Computed values

r2SCAN gives tetragonal YMg<sub>4</sub>Pd<sub>2</sub> (P4<sub>2</sub>/mnm) a formation enthalpy of -0.5 eV per atom.
r2SCAN predicts that the cubic RhPtBe<sub>2</sub>(210) surface (Fm-3m) has an E<sub>vac</sub> − E<sub>F</sub> of 4.7 eV.
r²SCAN+rVV10 predicts that the (0001) surface of Ge3Se4 (R-3m) has an E<sub>vac</sub> − E<sub>F</sub> of 5.2 eV.
r2SCAN gives DyS2 (P4/nmm) a V/N of 20 Å³/atom.
r2SCAN predicts that the (041) surface of Hf2CuSi4 (Cmcm) has an E<sub>vac</sub> − E<sub>F</sub> of 4.9 eV.
r²SCAN+rVV10 predicts that monoclinic LaC<sub>2</sub>IO<sub>6</sub> (C2/c) has a formation enthalpy of -1.9 eV per atom.
r2SCAN predicts that the A15 Mo<sub>3</sub>Si(110) surface (Pm-3n) has an E<sub>vac</sub> − E<sub>F</sub> of 4.6 eV.
r2SCAN predicts that the tetragonal MnCo<sub>5</sub>Ga<sub>4</sub>(110) surface (P4/mmm) has an E<sub>ad</sub> of C using r²SCAN of 1.256 eV, a DFT-r2SCAN CH<sub>3</sub> adsorption energy of 0.34 eV and a r2SCAN adsorption energy of C relative to that of CH<sub>3</sub> of 0.92 eV.
r²SCAN+rVV10 predicts that SrAg5 (P6/mmm) has an elastic shear modulus of 28 GPa and an E-modulus of 74 GPa.
RPBE predicts that the cubic NiCdBi(331) surface (F-43m) (without spin polarization) has a surface energy of 0.5 J/m^2.
r2SCAN gives tetragonal Mg<sub>4</sub>Ag<sub>5</sub>Cd (P4/mmm) a formation enthalpy of -0.2 eV per atom.
HSE06 predicts that orthorhombic Sb(TeO<sub>3</sub>)Cl (Pnma) has a calculated smallest valence-to-conduction band separation at the same k-point of 4.58 eV.
r2SCAN gives the cubic In<sub>3</sub>TeS<sub>3</sub>(100) surface (I-43m) (remark: on (100), O next to In, H to S) a r2SCAN dissociative adsorption energy of H<sub>2</sub>O (adjacent fragments) of 0.12 eV.
r2SCAN predicts that the orthorhombic HfMoNi<sub>6</sub>(001) surface (Pmm2) (remark: on the second side of (001), next to Ni) has a dissociation barrier of adsorbed H<sub>2</sub> (r2SCAN) of 0.01 eV and a r2SCAN saddle-point energy for H<sub>2</sub> dissociation of -0.58 eV.
r2SCAN gives orthorhombic ZnPdP<sub>2</sub>O<sub>7</sub> (Imma) an elastic shear modulus of 47 GPa and an E-modulus of 123 GPa.
HSE06 predicts that TlIn2GaTe4 (I222) has a calculated smallest valence-to-conduction band separation at the same k-point of 0.55 eV.
the study of adsorption in HSE06+D4 (starting from r²SCAN's structures) predicts that the cubic Y<sub>2</sub>MgTe<sub>4</sub>(111) surface (Fd-3m) (remark: at this coverage) has a HSE06-D4 E<sub>ad</sub> of H of 0.53 eV.
r2SCAN gives enargite-type Cu<sub>3</sub>SbS<sub>4</sub> a calculated energy band gap of 0.0 eV. Experimentally, Cu3SbS4 (famatinite, I-42m) has a band gap of 0.74 eV (298 K).
r²SCAN, quasi-harmonic to first order gives YMgGa (P-62m) a mean linear thermal expansion coefficient at 300 K from r2SCAN of 13.1 ppm/°C, an average linear thermal expansion coefficient from 300 to 1000 K calculated with r2SCAN of 13.8 ppm/°C, a r2SCAN Grüneisen parameter γ at 300 K of 1.43 and a thermal pressure coefficient αK_T at 300 K calculated with r²SCAN of 2.49 MPa/K.
r2SCAN predicts that monoclinic K<sub>2</sub>Y<sub>4</sub>Cu<sub>4</sub>Se<sub>9</sub> (C2/m) has an elastic shear modulus of 30 GPa and an E-modulus of 75 GPa.
r2SCAN gives a single beryllium impurity atom in monoclinic Ti<sub>5</sub>VC<sub>4</sub> (C2/m) a solution energy of Be on the C site of 0.78 eV, a solution energy of Be on the C site at saturation of 1.15 eV and a volume change per Be atom substituting for C of 4.7 Å3.
learned potential, on a structure that it relaxed and DFT didn't predicts that the (001) surface of BaPt2Al (Pmmn) has a MLIP adsorption energy of H (MLIP-relaxed structure, no DFT relaxation) of -0.24 eV.
r2SCAN predicts that the (111) surface of Ba2CoMoO6 (Fm-3m) has a surface energy of 0.9 J/m^2.
r2SCAN gives orthorhombic USn<sub>2</sub> (Cmmm) a mass per unit volume of 9.93 g/cc, a signed distance to the hull of all other phases (positive above) of -30 meV/atom, a cohesive energy per atom of 4.31 eV per atom and a DOS at the Fermi level of 0.48 per eV per atom.
PBEsol predicts that the A15 Nb<sub>3</sub>Pt(221) surface has an E<sub>vac</sub> − E<sub>F</sub> of 4.0 eV.
r²SCAN+U gives the trigonal MnAs<sub>2</sub>O<sub>6</sub>(10-12) surface (P-31m) a H adsorption energy at an anion site of -0.39 eV.
the study of a defect in HSE06 (with r²SCAN's lattice and size correction) predicts that the point defect Mn<sub>Mg</sub> in cubic Mg<sub>3</sub>CdS<sub>4</sub> (P-43m) has a donor ionisation energy E<sub>C</sub> − E<sub>D</sub> calculated with HSE06 of 3.57 eV and a deepest defect energy level above the VBM or below the CBM, whichever is closer (DFT-HSE06) of 0.21 eV.
r2SCAN gives orthorhombic MnFe<sub>2</sub>B<sub>4</sub> (Immm) an elastic shear modulus of 170 GPa and an E-modulus of 411 GPa.
HSE06+D3 predicts that monoclinic Ag<sub>2</sub>CdGeTe<sub>3</sub>Se (Cm) has a formation enthalpy of -0.2 eV per atom.
r2SCAN gives the (100) surface of CsBe4(BO3)3 (Pnma) a surface energy of 0.7 J/m^2.
HSE06 gives trigonal Sr<sub>17</sub>Cu<sub>18</sub>CdP<sub>18</sub> (P-3m1) a magnetic moment per atom of 0.0 μB per atom.
r2SCAN predicts that strontiofluorite (SrF<sub>2</sub>) has a bulk modulus K of 74 GPa. Experiment gives SrF2 (Fm-3m) a bulk modulus of 69.9 GPa.